Relaxed structures from a DFT study of these cases:
- bis(cyclopentadienyl)dimethylhafnium adsorbed on a full inhibitor layer of 3-hexyne (bound by hexyne → C6H9* + ½ H2; 2.7 per nm²) on bare Cu(111)
- the reaction HfCp2Me2 → Hf(C5H5)2Me* + Me* (HfCp2Me2 = bis(cyclopentadienyl)dimethylhafnium) at a full inhibitor layer of 3-hexyne (bound by hexyne → C6H9* + ½ H2; 2.7 per nm²) on bare Cu(111)
- the reaction HfCp2Me2 → HfC11H13* + CH3* (HfCp2Me2 = bis(cyclopentadienyl)dimethylhafnium) at a full inhibitor layer of 3-hexyne (bound by hexyne → C6H9* + ½ H2; 2.7 per nm²) on bare Cu(111)
- bis(cyclopentadienyl)dimethylhafnium adsorbed on a full inhibitor layer of 3-hexyne (bound by hexyne → C6H9* + ½ H2; 2.7 per nm²), less one molecule per cell, on bare Cu(111)

They can include metastable forms and reference structures, such as a clean host or a free molecule. Learned potentials proposed many of the starting structures, and made any amorphous part.

A slab (C36Cu108H52Hf), relaxed in r2SCAN+rVV10 with the first 54 atoms held:
197
Lattice="13.0813 0 0 -6.5407 11.3288 0 0 0 30" pbc="T T F"
Cu 2.907 0 6
Cu 7.267 0 6
Cu 11.628 0 6
Cu 0.727 1.259 6
Cu 5.087 1.259 6
Cu 9.448 1.259 6
Cu -1.454 2.518 6
Cu 2.907 2.518 6
Cu 7.267 2.518 6
Cu 0.727 3.776 6
Cu 5.087 3.776 6
Cu 9.448 3.776 6
Cu -1.454 5.035 6
Cu 2.907 5.035 6
Cu 7.267 5.035 6
Cu -3.634 6.294 6
Cu 0.727 6.294 6
Cu 5.087 6.294 6
Cu -1.454 7.553 6
Cu 2.907 7.553 6
Cu 7.267 7.553 6
Cu -3.634 8.811 6
Cu 0.727 8.811 6
Cu 5.087 8.811 6
Cu -5.814 10.07 6
Cu -1.453 10.07 6
Cu 2.907 10.07 6
Cu 1.454 0 8.056
Cu 5.814 0 8.056
Cu 10.174 0 8.056
Cu -0.727 1.259 8.056
Cu 3.634 1.259 8.056
Cu 7.994 1.259 8.056
Cu 1.454 2.518 8.056
Cu 5.814 2.518 8.056
Cu 10.174 2.518 8.056
Cu -0.727 3.776 8.056
Cu 3.634 3.776 8.056
Cu 7.994 3.776 8.056
Cu -2.907 5.035 8.056
Cu 1.454 5.035 8.056
Cu 5.814 5.035 8.056
Cu -0.727 6.294 8.056
Cu 3.634 6.294 8.056
Cu 7.994 6.294 8.056
Cu -2.907 7.553 8.056
Cu 1.454 7.553 8.056
Cu 5.814 7.553 8.056
Cu -5.087 8.811 8.056
Cu -0.727 8.811 8.056
Cu 3.634 8.811 8.056
Cu -2.907 10.07 8.056
Cu 1.454 10.07 8.056
Cu 5.814 10.07 8.056
Cu 2.156 1.224 10.133
Cu 6.522 1.241 10.138
Cu 10.892 1.233 10.122
Cu -0.001 2.513 10.101
Cu 4.365 2.495 10.095
Cu 8.733 2.483 10.111
Cu -2.167 3.762 10.116
Cu 2.166 3.752 10.072
Cu 6.539 3.789 10.094
Cu -0.007 5.022 10.131
Cu 4.321 5.035 10.125
Cu 8.692 5.026 10.087
Cu -2.181 6.262 10.081
Cu 2.168 6.278 10.082
Cu 6.514 6.293 10.098
Cu 0.011 7.528 10.093
Cu 4.371 7.541 10.119
Cu 8.71 7.544 10.078
Cu -2.175 8.813 10.065
Cu 2.184 8.815 10.065
Cu 6.532 8.778 10.12
Cu -4.348 10.073 10.086
Cu -0.013 10.086 10.104
Cu -2.169 11.327 10.098
Cu 6.521 11.308 10.085
Cu 8.693 0.012 10.164
Cu 4.383 10.055 10.16
Cu 2.901 2.495 12.089
Cu -1.45 2.57 12.133
Cu 7.269 2.562 12.088
Cu 5.064 3.771 12.095
Cu 9.418 3.812 12.074
Cu -3.603 6.28 12.09
Cu -1.451 7.556 12.051
Cu 2.887 7.562 12.075
Cu -3.619 8.774 12.089
Cu 0.748 8.824 12.069
Cu -5.75 10.042 12.066
Cu 2.895 10.04 12.11
Cu 0.702 1.2 12.173
Cu 5.069 1.353 12.242
Cu 0.749 3.686 12.162
Cu -1.459 5.048 12.229
Cu 2.82 5.003 12.178
Cu 7.229 5.074 12.186
Cu 4.97 6.205 12.221
Cu 0.739 6.402 12.202
Cu 7.384 7.539 12.178
Cu -1.491 9.969 12.152
Cu 5.125 11.216 12.239
Cu -3.597 11.316 12.191
Cu 7.255 0 12.28
Cu 9.469 1.244 12.271
Cu 5.102 8.766 12.253
C 5.683 0.052 13.695
C 11.056 1.304 13.742
C -0.681 1.358 13.694
C 1.397 5 13.669
C 0.048 5.077 13.688
C 6.583 6.36 13.667
C 5.651 7.362 13.71
C -2.208 11.227 13.665
C -1.181 5.092 14.335
C 9.823 1.304 14.377
C 5.229 8.481 14.408
C 0.321 11.194 14.397
H -1.39 7.233 14.472
H 9.595 3.437 14.553
H 4.164 8.609 14.587
H 7.397 0.755 14.702
H -1.543 4.14 14.716
H 0.112 9.074 14.716
H 9.486 0.339 14.75
H 0.829 2.36 14.8
H 7.94 5.11 14.779
H -3.977 10.844 14.837
H 3.169 4.658 14.851
H -2.864 6.339 14.851
H 2.635 7.116 14.872
H 7.18 9.26 14.869
H 0.815 0.641 15.033
C 0.157 1.511 14.959
H 8.14 2.547 14.965
C 9.232 2.523 15.032
H 5.654 4.082 14.98
C 2.148 5.019 14.994
C 7.056 5.726 14.967
C -1.776 6.328 14.954
C -2.942 11.158 14.997
H 3.217 1.953 15.116
H 1.692 9.709 15.173
C 0.621 9.933 15.16
C 6.16 9.291 15.263
H 5.837 10.331 15.305
C 5.984 4.884 15.649
C 2.166 6.426 15.58
H 7.37 6.54 15.634
H -2.466 10.374 15.6
C 3.643 1.161 15.739
H 1.65 4.332 15.691
H 1.149 6.78 15.762
H 5.114 5.495 15.9
H 4.674 1.441 15.97
H -1.544 6.378 16.024
H 9.499 2.564 16.096
H -1.205 2.615 16.25
H 0.292 10.032 16.205
C -0.613 1.697 16.261
H 6.184 8.908 16.292
H -3.72 7.857 16.365
H 11.784 0.868 16.452
H 2.719 6.458 16.522
H 6.371 4.432 16.566
H 3.079 1.108 16.673
H 9.704 5.048 16.845
H 0.085 1.758 17.1
C -3.851 8.105 17.409
H -0.481 5.074 17.524
H -0.258 7.752 17.529
H -2.143 9.472 17.811
C 9.65 4.911 17.93
H 7.413 6.947 17.973
H 10.196 3.993 18.171
H 8.593 4.737 18.167
C -3.021 8.956 18.169
C 8.198 7.632 18.256
C -0.498 5.714 18.395
C -0.396 7.124 18.396
Hf -2.726 6.655 19.155
C -4.688 8.189 19.537
C -3.526 8.996 19.491
C -0.66 5.287 19.73
C -0.482 7.565 19.742
H -0.812 4.269 20.054
H -0.431 8.59 20.077
H -3.107 9.554 20.315
H 7.781 8.014 20.406
C -0.641 6.427 20.563
H 8.44 5.678 20.968
C 9.506 5.899 21.087
H 10.003 4.974 21.396
H -0.761 6.429 21.635
H -3.489 6.602 21.923

A slab (C36Cu108H52Hf), relaxed in r2SCAN+rVV10 with the first 54 atoms held:
197
Lattice="13.0813 0 0 -6.5407 11.3288 0 0 0 30" pbc="T T F"
Cu 2.907 0 6
Cu 7.267 0 6
Cu 11.628 0 6
Cu 0.727 1.259 6
Cu 5.087 1.259 6
Cu 9.448 1.259 6
Cu -1.454 2.518 6
Cu 2.907 2.518 6
Cu 7.267 2.518 6
Cu 0.727 3.776 6
Cu 5.087 3.776 6
Cu 9.448 3.776 6
Cu -1.454 5.035 6
Cu 2.907 5.035 6
Cu 7.267 5.035 6
Cu -3.634 6.294 6
Cu 0.727 6.294 6
Cu 5.087 6.294 6
Cu -1.454 7.553 6
Cu 2.907 7.553 6
Cu 7.267 7.553 6
Cu -3.634 8.811 6
Cu 0.727 8.811 6
Cu 5.087 8.811 6
Cu -5.814 10.07 6
Cu -1.453 10.07 6
Cu 2.907 10.07 6
Cu 1.454 0 8.056
Cu 5.814 0 8.056
Cu 10.174 0 8.056
Cu -0.727 1.259 8.056
Cu 3.634 1.259 8.056
Cu 7.994 1.259 8.056
Cu 1.454 2.518 8.056
Cu 5.814 2.518 8.056
Cu 10.174 2.518 8.056
Cu -0.727 3.776 8.056
Cu 3.634 3.776 8.056
Cu 7.994 3.776 8.056
Cu -2.907 5.035 8.056
Cu 1.454 5.035 8.056
Cu 5.814 5.035 8.056
Cu -0.727 6.294 8.056
Cu 3.634 6.294 8.056
Cu 7.994 6.294 8.056
Cu -2.907 7.553 8.056
Cu 1.454 7.553 8.056
Cu 5.814 7.553 8.056
Cu -5.087 8.811 8.056
Cu -0.727 8.811 8.056
Cu 3.634 8.811 8.056
Cu -2.907 10.07 8.056
Cu 1.454 10.07 8.056
Cu 5.814 10.07 8.056
Cu 2.156 1.22 10.133
Cu 6.522 1.245 10.13
Cu 10.894 1.234 10.126
Cu 0.004 2.514 10.105
Cu 4.366 2.489 10.091
Cu 8.736 2.486 10.11
Cu 2.165 3.747 10.072
Cu -2.165 3.763 10.117
Cu 6.539 3.791 10.092
Cu -0.009 5.021 10.138
Cu 4.32 5.029 10.112
Cu 8.694 5.029 10.088
Cu -2.18 6.258 10.089
Cu 2.165 6.277 10.074
Cu 6.516 6.296 10.095
Cu 0.004 7.526 10.095
Cu 4.368 7.541 10.108
Cu 8.708 7.541 10.084
Cu -2.174 8.811 10.074
Cu 2.182 8.82 10.059
Cu 6.532 8.778 10.128
Cu -4.345 10.07 10.093
Cu -0.012 10.088 10.107
Cu -2.166 11.32 10.103
Cu 6.523 11.308 10.088
Cu 8.697 0.017 10.162
Cu 4.388 10.057 10.157
Cu 2.9 2.495 12.087
Cu -1.441 2.57 12.132
Cu 7.268 2.566 12.082
Cu 5.06 3.758 12.089
Cu 9.419 3.815 12.072
Cu -3.6 6.281 12.106
Cu -1.455 7.543 12.069
Cu 2.88 7.565 12.054
Cu -3.62 8.771 12.098
Cu 0.745 8.817 12.062
Cu -5.748 10.039 12.076
Cu 2.902 10.044 12.097
Cu 0.708 1.2 12.178
Cu 5.065 1.339 12.232
Cu 0.753 3.701 12.178
Cu 2.818 5.008 12.155
Cu 7.23 5.078 12.176
Cu 4.969 6.193 12.181
Cu 0.738 6.394 12.198
Cu 7.376 7.54 12.196
Cu -1.476 9.953 12.174
Cu 5.127 11.217 12.241
Cu -3.585 11.311 12.196
Cu 7.263 0.019 12.261
Cu 9.47 1.253 12.286
Cu -1.459 5.05 12.253
Cu 5.087 8.763 12.255
C -0.68 1.331 13.701
C 11.056 1.356 13.745
C 0.076 4.982 13.748
C 1.415 5.077 13.693
C 6.534 6.347 13.658
C 5.591 7.334 13.702
C -2.168 11.254 13.675
C -0.817 11.269 13.703
C 9.825 1.37 14.388
C -1.172 4.976 14.351
C 5.08 8.411 14.403
C 0.395 11.219 14.371
H 9.536 3.505 14.476
H 4.002 8.457 14.549
H -1.554 3.996 14.623
H 0.45 9.082 14.644
H 7.319 0.837 14.737
H -1.376 7.088 14.723
H 9.502 0.42 14.807
H 0.886 2.238 14.821
H 5.666 3.965 14.832
H 7.908 5.143 14.789
H 3.049 5.894 14.782
C 2.273 5.139 14.948
H 6.956 9.311 14.939
H 2.015 9.862 14.85
H -3.939 10.91 14.853
H 0.756 0.516 15.04
C 0.16 1.431 14.97
H 3.268 2.03 14.972
H 8.144 2.587 15.021
C 9.237 2.603 15.02
H 2.815 4.191 15.036
C 6.974 5.688 14.956
H -2.839 6.153 15.043
C 0.942 9.982 15.028
C -2.906 11.237 15.005
C -1.748 6.137 15.117
C 5.928 9.257 15.308
H 5.531 10.27 15.376
C 5.932 4.748 15.551
C 3.671 1.282 15.662
H 7.19 6.492 15.668
H -2.426 10.493 15.653
H 5.022 5.292 15.809
H 4.697 1.572 15.9
H 9.57 2.702 16.063
H -3.549 8.27 16.083
H 0.788 10.03 16.112
C 1.512 5.446 16.231
H -1.479 6.07 16.181
H 1.007 6.412 16.156
C -0.6 1.655 16.272
H -1.118 2.616 16.272
H 5.96 8.839 16.323
H 11.737 0.876 16.449
H 0.756 4.684 16.439
H 6.315 4.272 16.458
H 3.079 1.309 16.581
H -1.139 8.652 16.594
C -4.098 8.288 17.014
H 0.096 1.654 17.115
H 2.198 5.487 17.08
H -4.301 10.47 17.433
H 8.667 6.13 17.455
C -1.001 8.856 17.644
C 8.501 7.162 17.719
C -4.501 9.449 17.723
H -1.814 10.924 17.875
C -1.36 10.053 18.321
H -0.056 6.985 18.391
C -0.416 7.983 18.588
H -2.203 5.488 18.747
C 7.804 7.624 18.858
C 7.846 9.035 18.857
Hf -2.85 8.255 19.177
C -2.503 6.082 19.618
H 7.355 7.004 19.619
H 7.419 9.682 19.608
C -0.999 9.906 19.679
C -0.427 8.627 19.844
H 9.669 5.62 20.015
H -1.712 5.963 20.367
H -1.162 10.631 20.461
H -0.09 8.2 20.776
C -3.388 8.886 21.258
H -3.627 9.95 21.364
H -4.264 8.331 21.61
H -2.563 8.679 21.947

A slab (C36Cu108H52Hf), relaxed in r2SCAN+rVV10 with the first 54 atoms held:
197
Lattice="13.0813 0 0 -6.5407 11.3288 0 0 0 30" pbc="T T F"
Cu 2.907 0 6
Cu 7.267 0 6
Cu 11.628 0 6
Cu 0.727 1.259 6
Cu 5.087 1.259 6
Cu 9.448 1.259 6
Cu -1.454 2.518 6
Cu 2.907 2.518 6
Cu 7.267 2.518 6
Cu 0.727 3.776 6
Cu 5.087 3.776 6
Cu 9.448 3.776 6
Cu -1.454 5.035 6
Cu 2.907 5.035 6
Cu 7.267 5.035 6
Cu -3.634 6.294 6
Cu 0.727 6.294 6
Cu 5.087 6.294 6
Cu -1.454 7.553 6
Cu 2.907 7.553 6
Cu 7.267 7.553 6
Cu -3.634 8.811 6
Cu 0.727 8.811 6
Cu 5.087 8.811 6
Cu -5.814 10.07 6
Cu -1.453 10.07 6
Cu 2.907 10.07 6
Cu 1.454 0 8.056
Cu 5.814 0 8.056
Cu 10.174 0 8.056
Cu -0.727 1.259 8.056
Cu 3.634 1.259 8.056
Cu 7.994 1.259 8.056
Cu 1.454 2.518 8.056
Cu 5.814 2.518 8.056
Cu 10.174 2.518 8.056
Cu -0.727 3.776 8.056
Cu 3.634 3.776 8.056
Cu 7.994 3.776 8.056
Cu -2.907 5.035 8.056
Cu 1.454 5.035 8.056
Cu 5.814 5.035 8.056
Cu -0.727 6.294 8.056
Cu 3.634 6.294 8.056
Cu 7.994 6.294 8.056
Cu -2.907 7.553 8.056
Cu 1.454 7.553 8.056
Cu 5.814 7.553 8.056
Cu -5.087 8.811 8.056
Cu -0.727 8.811 8.056
Cu 3.634 8.811 8.056
Cu -2.907 10.07 8.056
Cu 1.454 10.07 8.056
Cu 5.814 10.07 8.056
Cu 4.384 0.01 10.088
Cu 2.173 1.236 10.121
Cu 6.533 1.238 10.123
Cu 10.909 1.226 10.117
Cu 0.009 2.513 10.097
Cu 4.379 2.538 10.104
Cu 8.745 2.482 10.103
Cu -2.158 3.755 10.121
Cu 2.168 3.762 10.064
Cu 6.53 3.79 10.081
Cu -0.008 5.026 10.136
Cu 8.683 5.02 10.083
Cu 4.327 5.067 10.132
Cu -2.183 6.261 10.084
Cu 2.168 6.289 10.087
Cu 6.51 6.318 10.142
Cu 0.001 7.53 10.091
Cu 4.366 7.523 10.065
Cu 8.692 7.54 10.108
Cu -2.212 8.812 10.104
Cu 2.182 8.798 10.069
Cu 6.542 8.775 10.135
Cu -4.343 10.077 10.104
Cu -0.014 10.077 10.1
Cu 4.383 10.051 10.12
Cu 6.553 11.275 10.104
Cu 8.701 0.009 10.15
Cu 0.733 1.188 12.144
Cu -1.43 2.55 12.144
Cu 2.922 2.527 12.084
Cu 7.294 2.564 12.061
Cu 9.442 3.791 12.07
Cu 5.073 3.892 12.122
Cu 2.811 5 12.124
Cu 7.199 5.077 12.13
Cu 9.476 6.242 12.071
Cu -1.446 7.548 12.058
Cu 2.952 7.542 12.063
Cu 5.073 8.685 12.122
Cu 0.745 8.825 12.074
Cu 2.889 10.045 12.071
Cu 2.981 0.031 12.153
Cu 5.1 1.429 12.205
Cu 0.751 3.676 12.168
Cu 0.755 6.414 12.213
Cu -3.646 8.732 12.175
Cu -5.747 9.964 12.155
Cu -1.494 9.977 12.163
Cu 5.151 11.173 12.186
Cu 9.496 1.234 12.271
Cu -1.447 5.044 12.251
Cu 7.3 7.469 12.336
Cu 0.722 11.326 12.269
C 4.349 0.009 13.634
C 5.709 0.158 13.642
C 11.115 1.164 13.704
C -0.62 1.264 13.663
C 1.44 5.004 13.662
C 0.088 5.064 13.692
C 6.414 5.898 13.775
H 3.58 6.987 13.766
C 4.468 7.665 13.859
C -4.846 8.891 13.921
H -5.363 9.806 14.247
H 8.022 4.546 14.34
C -1.145 5.03 14.341
C 5.594 6.851 14.268
H -3.817 8.978 14.297
C 9.903 1.184 14.378
H 3.151 9.297 14.36
C 0.297 11.261 14.412
H 7.768 8.064 14.462
H 5.839 3.336 14.624
H -1.389 7.153 14.628
H 9.508 0.218 14.684
H 7.458 0.785 14.653
H 9.774 3.304 14.689
H -1.463 4.053 14.692
C 4.085 8.863 14.737
H 4.84 9.654 14.7
H 1.048 1.994 14.78
H 3.295 5.002 14.769
C 7.158 5.04 14.795
H -0.005 9.165 14.81
C 0.213 1.304 14.94
H -3.945 11.191 14.876
C 3.662 0.045 14.991
H 0.679 0.32 15.049
C 2.219 4.971 14.97
H -2.847 6.213 14.95
C -1.758 6.212 15.048
H 3.563 2.198 15.093
H 8.321 2.43 15.14
C 9.409 2.379 15.139
C 0.426 10.048 15.29
H 2.026 4.003 15.45
C 6.241 3.989 15.409
H 1.932 7.073 15.418
H 1.468 9.827 15.529
H 7.544 5.712 15.581
H -2.477 10.543 15.589
C 3.871 1.36 15.727
H 3.919 8.599 15.795
H 5.386 4.461 15.907
C 1.823 6.103 15.912
H 4.923 1.507 15.978
H 6.431 9.725 16.014
H 6.759 3.36 16.138
H -1.51 6.193 16.12
C -0.519 1.649 16.229
H 9.74 2.346 16.186
H -0.916 2.665 16.204
H 0.783 6.005 16.223
Cu 5.601 7.027 16.237
H -0.097 10.205 16.245
H 11.733 0.963 16.413
H 3.284 1.388 16.65
H 2.449 6.097 16.807
H -4.132 9.645 16.873
H 9.195 5.841 16.999
C 6.738 9.761 17.045
H 0.167 1.572 17.076
C -5.006 9.735 17.503
H 7.048 4.532 17.953
C 8.744 5.979 17.968
H 3.922 7.495 17.994
C 4.84 6.925 18.157
H 4.813 9.89 18.153
C 5.892 9.854 18.175
H 4.57 5.872 18.279
Hf 6.995 7.673 18.351
C 7.636 5.259 18.491
H -3.038 7.523 18.913
C -5.023 9.823 18.915
C -3.878 6.85 18.991
H 5.124 7.239 19.226
C 6.708 9.87 19.346
H -4.157 9.822 19.56
C 7.417 5.682 19.816
C 8.367 6.684 20.13
H 6.369 9.986 20.363
H 6.627 5.339 20.468
H 8.464 7.197 21.074

A slab (C36Cu108H52Hf), relaxed in r2SCAN+rVV10 with the first 54 atoms held:
197
Lattice="13.0813 0 0 -6.5407 11.3288 0 0 0 30" pbc="T T F"
Cu 2.907 0 6
Cu 7.267 0 6
Cu 11.628 0 6
Cu 0.727 1.259 6
Cu 5.087 1.259 6
Cu 9.448 1.259 6
Cu -1.454 2.518 6
Cu 2.907 2.518 6
Cu 7.267 2.518 6
Cu 0.727 3.776 6
Cu 5.087 3.776 6
Cu 9.448 3.776 6
Cu -1.454 5.035 6
Cu 2.907 5.035 6
Cu 7.267 5.035 6
Cu -3.634 6.294 6
Cu 0.727 6.294 6
Cu 5.087 6.294 6
Cu -1.454 7.553 6
Cu 2.907 7.553 6
Cu 7.267 7.553 6
Cu -3.634 8.811 6
Cu 0.727 8.811 6
Cu 5.087 8.811 6
Cu -5.814 10.07 6
Cu -1.453 10.07 6
Cu 2.907 10.07 6
Cu 1.454 0 8.056
Cu 5.814 0 8.056
Cu 10.174 0 8.056
Cu -0.727 1.259 8.056
Cu 3.634 1.259 8.056
Cu 7.994 1.259 8.056
Cu 1.454 2.518 8.056
Cu 5.814 2.518 8.056
Cu 10.174 2.518 8.056
Cu -0.727 3.776 8.056
Cu 3.634 3.776 8.056
Cu 7.994 3.776 8.056
Cu -2.907 5.035 8.056
Cu 1.454 5.035 8.056
Cu 5.814 5.035 8.056
Cu -0.727 6.294 8.056
Cu 3.634 6.294 8.056
Cu 7.994 6.294 8.056
Cu -2.907 7.553 8.056
Cu 1.454 7.553 8.056
Cu 5.814 7.553 8.056
Cu -5.087 8.811 8.056
Cu -0.727 8.811 8.056
Cu 3.634 8.811 8.056
Cu -2.907 10.07 8.056
Cu 1.454 10.07 8.056
Cu 5.814 10.07 8.056
Cu 2.149 1.237 10.126
Cu 10.904 1.232 10.108
Cu 6.527 1.259 10.084
Cu 0.002 2.521 10.093
Cu 4.366 2.521 10.084
Cu 8.751 2.49 10.095
Cu 2.186 3.735 10.111
Cu -2.166 3.769 10.113
Cu 6.537 3.793 10.085
Cu -0.004 5.027 10.135
Cu 8.692 5.038 10.082
Cu 4.326 5.063 10.149
Cu -2.177 6.278 10.101
Cu 2.166 6.275 10.09
Cu 6.504 6.299 10.101
Cu -0.008 7.529 10.106
Cu 4.355 7.514 10.075
Cu 8.699 7.561 10.117
Cu -2.201 8.845 10.149
Cu 2.171 8.786 10.065
Cu 6.542 8.773 10.141
Cu 4.384 10.034 10.115
Cu -4.345 10.086 10.106
Cu -0.023 10.065 10.085
Cu 2.199 11.323 10.073
Cu 6.543 11.276 10.099
Cu -2.182 11.325 10.153
Cu 7.316 0.03 12.042
Cu 2.881 10.017 12.049
Cu 0.619 1.213 12.144
Cu -1.472 2.551 12.13
Cu 7.301 2.565 12.069
Cu 5.064 3.828 12.078
Cu 9.432 3.816 12.069
Cu 7.19 5.054 12.138
Cu -3.602 6.288 12.086
Cu 2.917 7.536 12.075
Cu -1.463 7.597 12.1
Cu 5.064 8.673 12.137
Cu 0.739 8.838 12.096
Cu 7.313 9.985 12.147
Cu 2.835 0.015 12.226
Cu 9.441 1.234 12.231
Cu 5.187 1.352 12.166
Cu 2.943 2.441 12.157
Cu 0.761 3.666 12.179
Cu -1.456 5.044 12.241
Cu 2.811 4.998 12.169
Cu 0.732 6.41 12.21
Cu 7.273 7.442 12.216
Cu -3.648 8.818 12.199
Cu 5.097 11.164 12.172
Cu -1.395 10.083 12.285
C 10.93 1.039 13.714
C 3.8 1.098 13.738
C 12.261 1.256 13.663
C 0.05 4.909 13.686
C 1.395 5.084 13.69
C 4.809 0.217 13.837
C 6.715 6.135 13.789
H 3.864 6.95 13.878
C 4.643 7.733 13.973
C -4.707 9.566 13.972
C 5.915 7.154 14.171
C 9.693 0.987 14.336
C -1.179 4.781 14.328
H -4.374 8.575 14.329
H 7.308 9.688 14.257
H 0.155 10.762 14.316
C -0.92 10.594 14.395
H 8.276 4.786 14.452
H -4.145 10.332 14.504
H 2.744 11.326 14.52
H 6.18 3.507 14.636
H -1.492 3.762 14.552
H 3.183 9.19 14.59
H 2.472 2.463 14.716
H 4.842 9.779 14.687
H 0.894 0.7 14.814
H -1.584 6.845 14.776
C 4.209 8.901 14.839
C 0.02 1.347 14.927
C 3.433 1.988 14.918
H 9.503 3.065 14.868
H 3.182 5.141 14.912
C 7.387 5.282 14.857
H 0.42 2.368 14.958
H 4.159 2.804 14.97
C 2.096 5.203 15.039
H 8.028 2.116 15.067
H -2.917 5.745 15.13
H 1.888 7.361 15.068
C 9.113 2.091 15.171
C -1.831 5.852 15.155
H -2.374 9.288 15.312
C 6.428 4.236 15.415
H -0.705 8.699 15.364
C -1.334 9.588 15.43
Cu 6.984 8.089 15.628
H 1.803 4.356 15.673
H 7.714 5.942 15.682
C 1.71 6.509 15.73
H 5.499 4.698 15.752
H 4.26 8.646 15.905
H 0.65 6.508 15.981
H 11.976 0.029 16.241
H 2.686 0.425 16.239
C 12.386 1.041 16.233
H 9.347 1.938 16.233
H -1.516 5.791 16.206
C 3.39 1.262 16.26
H 6.875 3.699 16.256
H -3.544 7.554 16.329
H 11.569 1.742 16.409
H -1.214 10 16.44
H 4.374 0.868 16.521
H 2.281 6.651 16.649
H 4.673 6.464 16.67
H 0.001 1.12 17.069
H 3.076 1.946 17.052
C -3.774 7.626 17.378
C 4.923 6.636 17.704
H -3.548 9.802 17.786
H 8.918 5.507 17.962
H 6.246 4.914 18.211
H 3.848 8.531 18.166
C -3.715 8.804 18.162
C 9.018 6.543 18.25
Hf 6.983 7.945 18.278
C 5.749 5.821 18.519
C 4.469 7.715 18.5
H -5.772 10.754 18.515
H 5.578 10.394 18.603
C 6.57 10.055 18.915
C -3.958 8.455 19.505
C 8.905 7.061 19.566
C 5.793 6.398 19.815
C 4.997 7.564 19.799
H 6.606 10.153 20.008
H -4.006 9.142 20.336
H 8.718 6.488 20.46
H 4.848 8.243 20.624
H 6.316 6 20.67
